First-principles data

PBEsol predicts that Coᵢ diffusion in cubic BAs [No. 216] (path: the lowest for long-range travel, charge +1) (remark: not checked against measurements) has a migration energy barrier of 1.77 eV, a migration volume (positive if pressure raises the barrier) of 3.3 Å3, a lowest slope of migration energy vs. tensile biaxial strain in the (001) plane among hop orientations of -68 meV/%, a highest slope of migration energy vs. tensile biaxial strain in the (001) plane among hop orientations of -31 meV/%, a min. dE_m/dε over orientations (uniaxial stress ∥ [110], tensile ε > 0) of -42 meV/% and an upper limit over orientations of the slope of hopping barrier versus tensile strain, uniaxial loading along [110] of 12 meV/%.